{"formula": "ordered NbBr1.5Cl2.5", "sg": "P1", "xc": "r²SCAN+D3(BJ)-ATM", "energy of mixing ΔE_mix (reference states: NbCl4 and NbBr4, both in space group C2/m) [meV/atom]": 13.02}
{"formula": "ordered NbBr3.5Cl0.5", "sg": "Cm", "xc": "HSE06+D3(BJ)-ATM", "remark": "doubtful: it includes the strain energy of another functional's geometry", "energy of mixing ΔE_mix (reference states: NbCl4 and NbBr4, both in space group C2/m) [meV/atom]": 7.596}
{"formula": "ordered NbBr2.5Cl1.5", "sg": "Cm", "xc": "HSE06+D3(BJ)-ATM", "remark": "doubtful: it includes the strain energy of another functional's geometry", "energy of mixing ΔE_mix (reference states: NbCl4 and NbBr4, both in space group C2/m) [meV/atom]": 17.53}